Calculated properties

Calculations on diffusion of the O interstitial or interstitialcy along the Σ3 (112)[1-10] symmetric tilt grain boundary in rock-salt TiN with r2SCAN meta-GGA (remark: not checked against measurements) yield a point-defect segregation energy from bulk TiN (negative if exothermic) of -5.60 eV.